Simulation summary

4H-SiC, boron-oxygen pair (B_C–O_i), 4H polytype, charge +2, spin 1/2, on the quasi-cubic site of C, about Cs symmetry, nucleus: Si with 3 C at 1.84 to 1.86 Å and 1 B at 1.96 Å, 1.96 Å from the atom with the most spin, mean of 2 alike by DD-PBE0 on HSE06 geometries (remark: the isotropic part lacks core polarization) => isotropic hyperfine interaction with the ²⁹Si nucleus -13.9 MHz, ²⁹Si dipolar hyperfine coupling T (A∥ = a_iso + 2T) -19.4 MHz
diamond cubic Si [Fd-3m], indium-iron pair (In_Si–Fe_i), charge 0, spin 3/2, about C2v symmetry, nucleus: Si with 4 Si at 2.34 to 2.41 Å and 1 Fe at 2.78 Å, 2.78 Å from the atom with the most spin, mean of 4 alike by DFT-HSE06 (remark: the isotropic part lacks core polarization) => isotropic hyperfine interaction with the ²⁹Si nucleus -5.21 MHz, ²⁹Si dipolar hyperfine coupling T (A∥ = a_iso + 2T) 0.46 MHz
beta-Si3N4, substitutional antimony on the nitrogen site (Sb_N), charge -3, spin 1/2, on the N site with 3 Si at a mean 1.74 Å, about C1 symmetry, nucleus: Si with 3 N at 1.78 to 1.84 Å and 1 Sb at 2.49 Å, 2.49 Å from the atom with the most spin by PBEsol on HSE06 geometries (remark: this charge is never the stable one; the isotropic part lacks core polarization) => isotropic hyperfine interaction with the ²⁹Si nucleus -125 MHz, ²⁹Si dipolar hyperfine coupling T (A∥ = a_iso + 2T) -11.8 MHz
Si2N2O [Cmc21], vacancy of Si, charge +1, spin 1/2, about C1 symmetry, nucleus: Si with 1 O at 1.62 Å and 3 N at 1.72 to 1.73 Å, 3.42 Å from the atom with the most spin by PBEsol on HSE06 geometries (remark: the state is in doubt; the isotropic part lacks core polarization) => isotropic hyperfine interaction with the ²⁹Si nucleus 8.52 MHz, ²⁹Si dipolar hyperfine coupling T (A∥ = a_iso + 2T) -0.28 MHz
α-quartz SiO2 [P3221], nitrogen-phosphorus pair (N_O–P_Si), charge +1, spin 1/2, about C1 symmetry, nucleus: Si with 3 O at 1.60 Å and 1 N at 1.75 Å, 1.75 Å from the atom with the most spin by DFT-HSE06 (remark: the isotropic part lacks core polarization) => isotropic hyperfine interaction with the ²⁹Si nucleus 32.8 MHz, ²⁹Si dipolar hyperfine coupling T (A∥ = a_iso + 2T) -0.16 MHz
zincblende Si0.5Ge0.5, boron-hydrogen pair (B_Ge–H_i), an ordered alloy, charge -1, spin 1/2, about C3v symmetry, nucleus: Si with 1 B at 2.05 Å and 3 Ge at 2.40 to 2.44 Å, 4.05 Å from the atom with the most spin, mean of 3 alike by DD-PBE0 on HSE06 geometries (remark: this charge is never the stable one; probably depends on the cell's size; the isotropic part lacks core polarization) => isotropic hyperfine interaction with the ²⁹Si nucleus 6.14 MHz, ²⁹Si dipolar hyperfine coupling T (A∥ = a_iso + 2T) -0.52 MHz
HfSiO4 [I41/amd], vacancy of Hf, charge +1, spin 1/2, about C1 symmetry, nucleus: Si with 4 O at 1.60 to 1.70 Å, 1.7 Å from the atom with the most spin by DFT-HSE06 (remark: the state is in doubt; the isotropic part lacks core polarization) => isotropic hyperfine interaction with the ²⁹Si nucleus 31.7 MHz, ²⁹Si dipolar hyperfine coupling T (A∥ = a_iso + 2T) -0.99 MHz